Computed values

dissociation of adsorbed HI into adsorbed H and I on Ru(0001) with 11.8 preadsorbed F atoms per nm², simulation cell of 1.02 nm² in the surface plane / harmonic transition-state theory on RPBE//rev-vdW-DF2 / log10 of the backward rate constant in site⁻¹ s⁻¹ at 300 °C and unit coverages: 1.0